Calculated properties

## cubic BaNdPt4 (F-43m, #216)
PBEsol+SOC results
net magnetization: 0.56 μ_B/atom

## montroydite (HgO) (Pnma), -2.4% biaxial strain in the (010) plane, other dimensions held
DFT-LDA results
remark: doubtful: it relaxed to a cell whose proportions differ from the given one's by over 8%
direction-averaged hole mass mh (harmonic mean): 0.637 m_0
energy relative to the unstrained structure: 13.90 meV atom⁻¹
average of the two in-plane principal stresses (tension taken as positive): -7.147 GPa

## monoclinic K2CdGeSe3S (P2, #3)
Hartree-Fock results
remark: doubtful: it includes the strain energy of another functional's geometry
energy relative to the Cm ordering: 1.284 meV atom⁻¹

## C8H10N14O4 (P-1), -2% biaxial strain in the (001) plane
PBEsol0 results
theoretical smallest direct gap: 4.013 eV

## monoclinic Ti4Se5S3 (Pm, #6)
HSE06+D3(BJ) results
N(E) within ~0.4 eV of EF: 0.141 states/eV per atom

## SnSb2O6 (P-31m)
DFT-LDA results
direction-averaged hole mass mh (harmonic mean): 0.587 m_0

## tetragonal Pt6CdAl (P4/mmm, #123)
PET-OMat-S (machine-learned potential) results
remark: without LO-TO splitting
ω_max(Γ): 233 1/cm

## monoclinic NbOBr2I (C2, #5)
rev-vdW-DF2 results
direction-averaged hole mass mh (harmonic mean): 2.353 m_0

## hexagonal FeCo7 (P-6m2, #187)
hybrid DFT (HSE06) results
remark: doubtful: the cell isn't fully relaxed
theoretical band gap: 0.00 eV

## rhombohedral CdHg2S2Se (R3m, #160)
PET-OMAD-S (machine-learned potential) results
lowest Γ-point phonon frequency excluding acoustic modes (imaginary reported as negative): 19.21 1/cm

## SrPbHfNbO6 (P4/nmm)
DFT (r2SCAN) results
enthalpy of formation: -2.94 eV atom⁻¹

## monoclinic W2RhNi8 (C2/m, #12)
MACE-MPA-0 (machine-learned potential) results
K0: 227 GPa